Computed values

Within PBEsol ΔSCF on r2SCAN+rVV10 geometries, a C atom (bonded to 3 H and N, and to Ti of the surface; one of 2 alike) of intact adsorbed Ta(NMe2)5 on bare (001) surface of C54-TiSi₂ (coverage 0.64 per nm²) (remark: not checked against measurements; the thin slab distorts; the surface is metastable, as it has a lower form; at best metastable, as a reacted form is lower) is found to have a core-level C 1s binding-energy shift (relative to C bonded to 3 H and N in gaseous Ta(NMe2)5, after adding the adsorbate-free surface's work function) of -1.03 eV.